{"compound": "Ag3ZrNbS5", "space_group": "#9", "method": "r2SCAN+rVV10", "volume [Å³/atom]": 19.8}